Compound, Symmetry, Theory, Result
rhombohedral RbReF6, "R-3m, No. 166", r²SCAN, m_h* (ab plane) 24 mₑ; c-axis hole effective mass 35 mₑ
orthorhombic Sc3CuAl, "Cmcm, No. 63", r²SCAN, plasma frequency ω_p 2.73 eV; √⟨v_F²⟩ 2.90 ×10⁵ m/s; resistivity–mean free path product (ρλ) 21.4 ×10⁻¹⁶ Ω m²; lowest Drude plasma frequency 1.78 eV; maximum plasma frequency 3.11 eV; resistivity scaling figure of merit ρλ for the best axis 16.9 ×10⁻¹⁶ Ω m²
monoclinic Ni2MnSe6, "C2/m, No. 12", r2SCAN+rVV10, plasma frequency ω_p 2.45 eV; √⟨v_F²⟩ 4.03 ×10⁵ m/s; resistivity–mean free path product (ρλ) 35.1 ×10⁻¹⁶ Ω m²; lowest Drude plasma frequency 2.36 eV; maximum plasma frequency 2.55 eV; resistivity scaling figure of merit ρλ for the best axis 34.2 ×10⁻¹⁶ Ω m²
monoclinic LiMnP2S6, "C2, No. 5", r2SCAN+rVV10, formation energy -0.68 eV atom⁻¹